Simulation summary

[r2SCAN+rVV10] α-cristobalite SiO₂(101) with a single-silanol density of 4.9 nm⁻², band of the bend of CH bonded to two C and Ru (mixed with the Si-O stretch of OH bonded to Ru and Si; the 5th highest in wavenumber of 5 such; 6 modes per cell) at the reacting site before the step O-Ru(C5H5)* + H2O + H2O → O-Ru(OH)* + CpH + H2O (earlier: RuCp2 binds at O-H and loses Cp as CpH), 1.6 nm² supercell: assigned motion's contribution to the vibrational band = 72 %